First-principles data

Ti3GaC (Pm-3m), +3% biaxial strain in the (001) plane
functional: DFT-LDA
computed energy band gap: 0.0 eV

ordered Cs0.2Na0.8Cl (Immm, No. 71)
functional: GGA-PBEsol
remark: without LO-TO splitting
maximum zone-center phonon frequency (no LO-TO splitting): 224 1/cm

CuAgTa (P4/nmm, No. 129)
functional: SCAN
DOS within ~0.2 eV of EF: 0.389 states/eV per atom

HNiTe2 (Pmn21, No. 31)
functional: BEEF-vdW
DOS within ~0.2 eV of EF: 0.331 states/eV per atom

CuPtRhTi (Pmmm, No. 47), at 6 GPa
functional: r²SCAN
lattice parameter a: 3.497 angstrom
b-axis lattice constant: 3.843 angstrom
c lattice constant: 4.004 angstrom
mass density: 12.63 g/cm3
average nearest-neighbor distance: 2.598 angstrom

MgRh4CoGa2 (P4/mmm), +3.6% shear strain between [001] and [110]
functional: HSE
net magnetic moment μ: 0.4 μ_B/atom

In2Hf2C (R-3m, No. 166), -1.5% biaxial strain in the (0001) plane
functional: r²SCAN
lattice parameter a: 3.280 angstrom
c lattice constant: 30.54 angstrom
mass density: 10.48 g/cm3
average nearest-neighbor distance: 2.473 angstrom
min. In–1NN distance: 2.802 angstrom
longest In–X distance (X = first-shell neighbor): 3.280 angstrom

Sr2ZrSnO6 (Pmm2)
functional: HISS
remark: doubtful
directional harmonic mean hole mass ⟨1/mh*⟩⁻¹: 1.123 m0

Ti2ZrN (Cmmm, No. 65)
functional: GGA-PBEsol
B0: 148 GPa

ordered Zn0.5Hg0.5S0.25Te0.75 (P3m1, No. 156)
functional: Stillinger-Weber (force field)
lowest Γ-point phonon frequency excluding acoustic modes (imaginary reported as negative): 31.44 1/cm

GaSrF5 (Immm, No. 71)
functional: HSE
mean atomic volume: 16 Å³ per atom

RhNi2Sn (P4/mmm)
functional: DFT-LDA
remark: doubtful: the smearing may have much effect on the result
net magnetic moment μ: 0.0 μ_B/atom

Pt5ScSb (P4/mmm, No. 123), at 3 GPa
functional: GGA-PBEsol
mean atomic volume: 17 Å³ per atom

CrHf2N (P63/mmc, No. 194)
functional: r²SCAN
remark: not the ground state; doubtful
formation energy from the elements: -0.8 eV atom⁻¹

Ru2MoNb3 (P4/mmm, No. 123), -2% biaxial strain in the (001) plane
functional: HSE
computed energy band gap: 0.0 eV

Cs2SiAsP (Ima2, No. 46)
functional: PBEsol+D3
directional harmonic mean hole mass ⟨1/mh*⟩⁻¹: 0.746 m0

C6H7NS3 (P21/m, No. 11)
functional: HISS
effective mass of electrons: 1.61 m0

C2H6Cl5SeTa (Cmc21, No. 36)
functional: rVV10
directional harmonic mean hole mass ⟨1/mh*⟩⁻¹: 3.472 m0

Ag5Cu (Cmmm, No. 65)
functional: r²SCAN
formation energy from the elements: 0.1 eV atom⁻¹

Ni5Au6 (Immm, No. 71)
functional: MACE-MPA-0 (machine-learned potential)
remark: without LO-TO splitting
maximum zone-center phonon frequency (no LO-TO splitting): 198 1/cm

Pb3MgSr2 (Cm, No. 8)
functional: r²SCAN
mean atomic volume: 33 Å³ per atom

PtCo2Ti3Si3 (Cm, No. 8)
functional: PET-OMat-S (machine-learned potential)
B0: 146 GPa

PdF2-type NiF2 (Pa-3, No. 205), spins tetrahedral
functional: WC
net magnetic moment μ: 0.0 μ_B/atom

TaAg2Cu (P4/mmm)
functional: r²SCAN
mass density: 12.05 g/cm3
average nearest-neighbor distance: 2.724 angstrom
lattice parameter a: 2.801 angstrom
c lattice constant: 8.083 angstrom
average Ag-site bond length (12 nearest neighbors): 2.822 angstrom